First-principles data

DFT-PBEsol gives Ruddlesden-Popper Ca5Ti4O13 (stress-free, space group Cmc21, the ideal Ruddlesden-Popper cell's axes a ≤ b) (remark: not checked against measurements) an average M–X–M angle between connected octahedra of 154.6 ° and a largest cell-angle deviation Δθ_max from 90° of 0.9 °.